1. isolated neutral Zn–Hf diatomic system, lowest state found, referenced to the free atoms: scalar-relativistic ωB97M-V (remark: not checked against measurements) interaction energy at a separation of 0.8 Å 425.1 eV, interaction energy at a separation of 0.9 Å 253.8 eV
2. AlF3 adsorbed on the (110) facet of Al3Ti with Al as the terminating layer: optB88-vdW//rev-vdW-DF2 (remark: the same calculation in rev-vdW-DF2 missed its lab check on binding energies) free energy of adsorption with harmonic vibrational contributions at 200 °C and 10 Pa -0.90 eV, free energy of adsorption with harmonic vibrational contributions at 300 °C and 10 Pa -0.65 eV, free energy of adsorption with harmonic vibrational contributions at 400 °C and 10 Pa -0.40 eV
3. amorphous indium gallium zinc oxide with an atomic ratio of In:Ga:Zn = 1:1:2, O atom (bonded to 2 In and 2 Zn; 3.03 Å from the defect) at an O vacancy holding one H (charge -1; as H on metal; the missing O was bonded to 1 In, 1 Ga and 2 Zn; nearest metals Zn at 2.1 Å, In at 2.3 Å, Zn at 2.3 Å, Ga at 2.5 Å and Ga at 3.4 Å): DFT-r2SCAN (remark: not checked against measurements; a learned potential made the glass; metals trap two of the electrons, and in HSE06 such forms are almost never as stable as charge +1; includes a lasting rearrangement of the glass; without the cell's charged background, about 0.2 eV higher per unit of positive charge; with the core hole its sign may differ) O 1s binding energy shift in the initial-state approximation, relative to the O mean in the pristine film 0.61 eV, initial-state O 1s core-level binding energy shift relative to the same atom in the defect-free structure 0.11 eV
4. the gas-phase dissociative ionization e⁻ + CHF2Br → CHF2⁺ + Br + 2 e⁻: PBE0-D3(BJ)//ωB97X-D3(BJ) 0 K thermochemical limit for the reaction 11.69 eV
5. Ga2O3 in the amorphous state, O atom (neighbours Ga at 1.86 Å (which has 4 O), Ga at 2.01 Å (4 O), Ga at 2.05 Å (5 O), Ga at 2.29 Å (4 O); 2.35 Å from the defect) at an O vacancy holding one H (charge 0; as H on metal; the missing O was bonded to 3 Ga; nearest metals Ga at 1.7 Å, Ga at 1.9 Å, Ga at 2.1 Å, Ga at 2.8 Å and Ga at 3.1 Å): LAK on r2SCAN geometries (remark: not checked against measurements; a learned potential made the glass; this form is never the stable one in HSE06) isotropic ¹⁷O hyperfine constant a_iso -210 MHz, principal ¹⁷O hyperfine coupling constant of smallest magnitude -194 MHz, intermediate-magnitude principal value of the ¹⁷O hyperfine tensor -195 MHz, largest-magnitude principal value of the ¹⁷O hyperfine tensor -240 MHz
6. inward diffusion of F at the Si-terminated CoSi2(111) surface, the most weakly bound atom of an adsorbed layer of 10.1 F atoms/nm² (5 per cell), with the others left on the surface, from its most stable site up to 2.58 Å deep to that 2.58 to 5.16 Å deep: r2SCAN+rVV10 on rescaled rev-vdW-DF2 geometries (remark: not checked against measurements; the thin clean slab is slightly more stable with its upper planes slid; a whole plane shifted sideways, so it may depend on the slab's size; metastable, as a structure with a displaced host atom lies lower) ZPE-uncorrected overall barrier 0.58 eV
7. vacant N site near the interface of Si3N4 on both polar faces of GaN, 1.4 Å into the amorphous Si3N4 from interface 2, the N face, (000-1), of GaN against Si3N4, total charge +1, reaction: the N vacancy + H2 → 2 H on its cations: r2SCAN + transition-state theory with a kT/h prefactor (remark: one path at one site in one model; the bonds that change differ from those named; not checked against measurements) log10 of the reverse-reaction rate per second with zero-point vibrational energy correction, 125 °C -0.4, log10 of the reverse-reaction rate per second with zero-point vibrational energy correction, 400 °C 5.3
8. gaseous SiH2(PMe3), name: dihydrido(trimethylphosphine)silicon: ωB97X-D3(BJ) zero-point energy correction 3.552 eV
9. IrSi (Pnma), (101) facet, outer planes as cut: Si/Ir2/Ir2/Si at depths of 0.0/0.2/1.9/2.1 Å, axes: 5.6 × 3.3 × 6.3 Å: optB88-vdW//rev-vdW-DF2 (remark: not checked against measurements) surface energy per unit area (at mid-range chemical potentials) 2.82 J m-2
10. polar o-Hf0.5Zr0.5O2 with 3.12% of the cations replaced by Te, unstressed, one Zr16Hf15TeO64 special quasi-random structure, single-domain, long axis labelled 1, positive 3 along the polarization relative to the fluorite parent phase: DFT-HSE06 (remark: not checked against measurements) stress-form piezoelectric constant (e33) -1.17 C/m2, stress-form piezoelectric constant (e31) -1.89 C/m2, stress-form piezoelectric constant (e32) -1.45 C/m2, stress-form piezoelectric constant (e15) -0.32 C/m2, stress-form piezoelectric constant (e24) 0.57 C/m2
11. hydroxylated (0001) surface of α-Al2O3 with a bridging OH coverage of 15.3 per nm², ordered monolayer of the aminosilane C12H29NSi (O-H* + R-SiMe2(NMe2) → O-SiMe2R* + HNMe2, R = octyl): rev-vdW-DF2 (remark: this kind of calculation missed its lab check) surface coverage that minimizes the energy per molecule (out of 2.04, 2.56 and 3.41) 2.56 molecules/nm²
12. step from cyclo[CCHCHCHCHCH]* and O* (initial state) to cyclo[CCHCHCCHCH]* and OH* (final state) on the W(110) facet: r2SCAN+rVV10//rev-vdW-DF2 (remark: not checked against measurements) reaction energy E_rxn, non-interacting separate adsorbates 1.14 eV
13. gas-phase dissociative electron attachment e⁻ + Mg(OH)(OtBu) → Mg(OH) + OtBu⁻: B2GP-PLYP-D3(BJ)//ωB97X-D3(BJ) (remark: not checked against measurements) 0 K thermochemical limit for the reaction 2.34 eV
14. third intermediate in the aqueous cleavage of the Si-O bond of SiF3-OSi(OH)3 (a cluster model of SiO2) by NH2O⁻, 3 further explicit waters, etchant at 1 mol/L, associative path; at this point: adduct: ωB97M-V/SMD//B3LYP-D4 WBI of the Si–O bond to the leaving group 0.55, net atomic charge of the silicon centre from intrinsic atomic orbitals 1.91 e, IAO charge on the leaving O -1.05 e
15. reaction Al(CH3CH(CH2)CH3)* + H* → Al* + CH3CH(CH3)CH3* on Al-terminated θ-CuAl2(001): harmonic transition-state theory on r2SCAN+rVV10//rev-vdW-DF2 (remark: the same calculation in rev-vdW-DF2 missed its lab check on barriers) log10 of the reverse reaction rate per site in s⁻¹ at unit coverages and 300 °C -3.5
16. surface reaction SiClI3_ads → SiI3_ads + Cl_ads on CoSi(100), Co/Si termination: RPBE//rev-vdW-DF2 (remark: an adsorbate has partly split) activation energy from the adsorbed reactant 1.00 eV
17. bilayer of a-Al2O3 on top of a-In3GaZn2O8, In atom (bonded to 4 O at 2.08 to 2.12 Å; 4.0 Å from the defect's centre; 0.8 Å into the amorphous Al2O3 from the interface) at an O vacancy with added H (charge +3; 2.2 Å into the amorphous In3GaZn2O8 from the interface) in a stack: HSE06 ΔSCF (remark: atoms' shifts narrowly missed their lab check; one small model of the interface; includes a wider rearrangement of the stack; atoms move off their sites; the passivant doesn't stay bonded at the defect) change in the same atom's In 3d binding energy on introducing the defect 1.26 eV
18. amorphous WO3 with an OH density of 4.1 nm⁻², as a model of native W oxide, reaction [C4H10O3P]* + Ru(tmm)(CO)3 → [C4H10O3P]Ru(tmm)(CO)2* + CO (Ru(tmm)(CO)3 = tricarbonyl(trimethylenemethane)ruthenium) at a full inhibitor layer of butylphosphonic acid (bound by BuPO3H2 + OH* → PC4H10O3* + H2O; 1.4 per nm²), less one molecule per cell,, surface cell area 1.46 nm²: r2SCAN+rVV10 (remark: not checked against measurements; an unconfirmed saddle; one patch of a glass that a learned potential made) transition-state level, with the zero of energy at the separated reactants 1.51 eV, activation energy from the adsorbed state 2.27 eV
19. wurtzite CoO(0001) with 5.7 bridging OH per nm² (a model of cobalt's native oxide), reaction RuCp2 → C10H9Ru* + H* (by C-H scission, and then H2O leaves to the gas, taking the surface's OH with it; RuCp2 = bis(cyclopentadienyl)ruthenium), 1.40 nm² cell, gas at 10 Pa: transition-state theory on r2SCAN+rVV10 (remark: this method missed its lab check on sticking probabilities; a higher saddle may lie on the way; an unconfirmed saddle; from a constrained structure, not a true saddle) Arrhenius activation energy referenced to the adsorbed state at 250 °C 0.65 eV, log10(A / s⁻¹) for the reaction from the adsorbed state at 250 °C 12.7, log10 of the rate constant from the adsorbed state in s⁻¹ at 250 °C 6.5, base-10 logarithm of the reverse rate coefficient in s⁻¹ at 250 °C 9.3, log10 of the fraction of impinging molecules that react at 250 °C -5.7
20. O/Cu(111) with 27.3 O atoms nm⁻² adsorbed on the originally clean surface, 0.66 nm² supercell: r2SCAN+rVV10 (remark: a rebuilt layer, which a real surface needn't reach; from a provisional projection) ⟨ICOHP⟩ of intact Cu–Cu back bonds prior to surface modification (lifted surface Cu bearing 2 added O) -0.86 eV, average ICOHP per intact back bond to Cu on the modified surface (raised surface Cu coordinated by 2 added O) -0.38 eV
21. on Ru(0001), the step Ru(cyclo-CCHCHCHCH)(C2H5)(CO)2(a) → Ru(C2H5)(CO)2(a) + cyclo-CCHCHCHCH(a): r2SCAN+rVV10//rev-vdW-DF2 (remark: this method puts whole depositions too far uphill; a ligand is bound by another atom than usual) reaction energy E_rxn, non-interacting separate adsorbates 0.71 eV
22. monoclinic HfO2, nearest-neighbor Si(Hf)–C(O) pair, energetically preferred configuration in each charge state: DFT-HSE06 (remark: not checked against measurements) relaxation volume for q = +3, E_F at the VBM 1.0 Å^3, relaxation volume (charge state +3, electron reservoir at the CBM) 1.2 Å^3
23. polar orthorhombic (Pca21) ZrO2 with Al on 6.25% of the cation sites and compensating vacancies on 1.56% of the O sites, (001) film at -2% biaxial strain, one quasi-random Zr30Al2O63 cell, uniform polarization reversal with oxygen crossing the cation planes, through Pbcm: r2SCAN+rVV10 transition-state cell volume normalised by the number of cation sites 32.37 Å^3, calculated E_gap (at the transition state) 3.79 eV
24. Si-I, nearest-neighbor Co(i)–B(Si) pair, charge 0, spin 1, about C3v symmetry, nucleus: Si with 4 Si at 2.35 to 2.37 Å, 4.63 Å from the atom with the most spin, mean of 3 alike: PBEsol on HSE06 geometries (remark: the isotropic part lacks core polarization) ²⁹Si Fermi contact term -4.72 MHz, anisotropic part b of the silicon-29 hyperfine interaction (where A∥ = a + 2b) -1.09 MHz
25. PH(NH2)⁺ → H⁺ + P(NH2) in the gas phase: ωB97M-V//ωB97X-D3(BJ) (remark: not checked against measurements; a ground state's spin is unsure) E_diss at 0 K 9.44 eV
26. AuPb2 (I4/mcm), DFT-r2SCAN optimised crystal structure: LAK + Boltzmann transport with a constant relaxation time (remark: the same calculation in r2SCAN missed its lab check on Hall coefficients for a constant mean free path) ordinary R_H (B ∥ a, B → 0, 295 K) -1.71 ×10⁻¹⁰ m³/C, ordinary weak-field Hall coefficient at 295 K with the field along the c axis (negative for electron-like carriers) 1.30 ×10⁻¹⁰ m³/C, ordinary R_H at 295 K (low-field limit, directional average, negative if electron-like) -0.707 ×10⁻¹⁰ m³/C
27. 4H-CSi (P63mc), nearest-neighbor V(C)–Ti(Si) pair, 4H polytype, charge +1, spin 1/2, on the hexagonal site of C and the quasi-cubic site of Si, about Cs symmetry, nucleus: Ti with 3 C at 2.00 to 2.13 Å, part of the defect and with the most spin: PBEsol on HSE06 geometries (remark: not checked against measurements) quadrupole coupling constant eQV_zz/h for titanium-47 8.80 MHz
28. Ni2S6Ta9 (P-62m), DFT-r2SCAN optimised crystal structure: r2SCAN + SOC + Boltzmann transport with a constant relaxation time (remark: the same calculation in r2SCAN missed its lab check on Hall coefficients for a constant mean free path; so anisotropic that a polycrystal's value can lie far from the mean) ordinary R_H (B ∥ a, B → 0, 295 K) -3.43 ×10⁻¹⁰ m³/C, ordinary weak-field Hall coefficient at 295 K with the field along the c axis (negative for electron-like carriers) -89.7 ×10⁻¹⁰ m³/C, ordinary R_H at 295 K (low-field limit, directional average, negative if electron-like) -32.2 ×10⁻¹⁰ m³/C
29. HfSiO4 (I41/amd), Al on Si's site: DFT-HSE06 (remark: not checked against measurements) emission FWHM at 300 K for electron capture in charge state 0 0.74 eV
30. wurtzite CdSe (P63mc), interstitial F: DD-RSH-CAM (remark: a lower state may be missing; this method missed its lab check) most positive thermodynamically stable charge state 1 e, lowest charge state that is stable -1 e
31. surface reaction CH3CCHCCH2_ads → CH3CCHCCH_ads + H_ads on IrAl(110), Al/Ir termination: rev-vdW-DF2 d(C–H) at the transition state for the bond being cleaved 1.55 Å, ν_imag of the transition state (magnitude, slab frozen) 870 cm⁻¹, net adsorbate charge at the transition state from Bader analysis -1.07 e, zero-point energy correction to the forward activation energy -0.14 eV
32. HfF4 (amorphous), reaction Hf(acac)3* + F* + Sn(acac)2(g) → Hf(acac)4* + SnF(acac)(g) at a top Hf atom (originally bonded to 6 F), 1.39 nm² supercell: RPBE//r2SCAN+rVV10 (remark: not checked against measurements; a state may be metastable; crowded by its periodic images; includes a rearrangement of the surface; one site of one small amorphous model) ligand-uptake reaction energy 0.40 eV